DFT results

| compound | symmetry | functional | elastic stiffness constant C44 [GPa] | elastic stiffness constant C55 [GPa] | elastic stiffness constant C66 [GPa] |
|---|---|---|---|---|---|
| Ag2PdO2 | Immm | DFT-r2SCAN | 9.0 | 11.1 | 10.0 |